First-principles data

CrSbSe (P213) / DFT-r2SCAN / formation energy per atom -0.4 eV per atom
monoclinic RhRu₅ (C2/m) / MACE-MPA-0 (machine-learned potential) / formation energy per atom 0.0 eV per atom
Y4SiPTe2 (P2/m) / PET-OMat-S (machine-learned potential) / K0 65 GPa
rhombohedral Al₂Cu₂Ni (R3m), Sn(Al) (next to 6 Al and 6 Cu), 1/14 substitution / DFT-r2SCAN / length of lattice vector a 2.709 angstrom / unit-cell parameter c 30.31 angstrom / mean distance between the dopant and its 12 nearest neighbours 2.725 angstrom / volume change per atom 2.186 %
rhombohedral C₄VWZr₂(112̄0) slab (R3m), 4.7-Å-thick slab / DFT-HSE06 / electronic DOS in a window of about ±0.2 eV centered on the Fermi energy 0.306 states/eV per atom
orthorhombic InPt₃Sr₂Zn₄ (C222), Cd(Zn) (site 1 of 3), 1/12 substitution / PET-OMat-S (machine-learned potential) / substitutional energy 0.4 eV
tetragonal IrRh₂Zn (I4̄m2) / PET-OMAD-S (machine-learned potential) / V/N 14 Å3/atom
orthorhombic O₃SrZr (Pnma), Se(O) (site 2 of 2), 1/24 substitution / ωB97X / calculated largest spacing between adjacent energy levels near the Fermi level 9.160 eV / calculated energy of the lowest unoccupied state relative to the highest occupied state 9.160 eV